Computed values

MgScCu4 (space group F-43m), on the lattice of MgYCu4
functional: GGA-PBEsol
electron-phonon coupling parameter: 0.290
electronic MFP λ_e (T = 300 K): 8.672 nm

Ba3CdSn2O8 (space group No. 6)
functional: r²SCAN
average distance between Ba and its 7 nearest neighbours: 2.736 Å
average distance between Cd and its 7 nearest neighbours: 2.513 Å

LuTiAl6 (space group No. 187)
functional: PBEsol+DMFT
largest paramagnetic-state d-shell local moment at long times: 0.268 Bohr magnetons
largest instantaneous d-shell magnetic moment: 1.683 Bohr magnetons
effective mass enhancement: 1.135

AgAlSiTe3Se (space group No. 1)
functional: GGA-PBEsol
transverse acoustic velocity v_T in polycrystalline form: 1.903 km s⁻¹
Debye temperature derived from elastic moduli: 207.1 K

cubic zinc telluride, +3% shear strain between [110] and [001]
functional: vdW-DF3-opt2
calculated band gap: 1.00 eV
experiment: unstrained ZnTe (zincblende, F-43m): band gap 2.3 eV

NbS2Br2 (space group No. 2)
functional: DD-PBE0
calculated lowest direct bandgap: 2.757 eV

Ba2CaSb2 (space group P-3m1)
functional: vdW-DF-cx
remark: without LO-TO splitting
highest phonon wavenumber at q = 0 (without LO–TO splitting): 133 1/cm

In4N3P (space group No. 6)
functional: GGA-PBEsol
remark: without LO-TO splitting
highest phonon wavenumber at q = 0 (without LO–TO splitting): 534 1/cm

Sn5Ge4Si (space group No. 160)
functional: PBEsol+D3(BJ)
volume per atom: 27.9 A^3/atom

VPd (space group Pmma)
functional: MACE-MPA-0 (machine-learned potential)
volume per atom: 14.3 A^3/atom

RbCsMgBrCl3 (space group No. 107), +3% biaxial strain in the (001) plane
functional: SCAN+rVV10
volume per atom: 31.6 A^3/atom

SrSnO3 (space group Imma)
functional: GGA-PBEsol
remark: without LO-TO splitting
highest phonon wavenumber at q = 0 (without LO–TO splitting): 729 1/cm

CoBi2O6 (space group P-31m), +0.8% uniaxial strain along [0001]
functional: HSE06
net spin moment: 0.33 μB per atom

Fe3Ni4Ge (space group No. 123), at 8 GPa
functional: HSE06
remark: doubtful: the cell isn't fully relaxed
calculated band gap: 0.00 eV

TiNiSi2 (space group No. 129)
functional: OFR2
remark: doubtful: it includes the strain energy of another functional's geometry
heat of formation: -0.58 eV per atom

CaRu2P2 (space group No. 69)
functional: LDA (VWN)
electronic density of states near the Fermi level (within about 0.4 eV): 0.314 states/eV per atom

BaSrSe2O6 (space group No. 148)
functional: HSE06
volume per atom: 18.1 A^3/atom

ZnBiAsSe (space group No. 160)
functional: optB88-vdW
lowest zone-center optical phonon frequency (negative if imaginary): 30.98 1/cm

Sr2CaSe3 (space group P-3m1)
functional: GGA-PBEsol
lowest zone-center optical phonon frequency (negative if imaginary): 80.28 1/cm
mean clamped-ion dielectric constant: 5.566
mean κ_lat (T = 300 K): 7.752 W/m·K
lattice contribution to the thermal conductivity normal to the c axis at 300 K: 7.756 W/m·K
lattice thermal conductivity in the c direction at 300 K: 7.744 W/m·K
orientation-averaged phonon thermal conductivity at 300 K for isotopically pure material: 8.116 W/m·K

Ag2CdGeS2Te2 (space group No. 42)
functional: LDA
lowest zone-center optical phonon frequency (negative if imaginary): 13.96 1/cm

Rh2O3(II)-type indium(III) oxide, -1.5% uniaxial strain along [010]
functional: r2SCAN+D4
lowest zone-center optical phonon frequency (negative if imaginary): 94.82 1/cm
mean clamped-ion dielectric constant: 4.625
n_avg (long-wavelength limit, mean over directions): 2.151
experiment: unstrained In2O3 (Ia-3): refractive index 2.05 (298 K, at photon energy near the band gap); unstrained In2O3 (bixbyite, Ia-3): electronic permittivity 4.6

Ti2InAlC (space group No. 123)
functional: rMS-RPBEl
calculated band gap: 0.00 eV

Ti2Au2C (space group R-3m)
functional: MACE-MPA-0 (machine-learned potential)
remark: without LO-TO splitting
highest phonon wavenumber at q = 0 (without LO–TO splitting): 468 1/cm

CaZrGeO5 (space group No. 15)
functional: HLE17
calculated band gap: 4.43 eV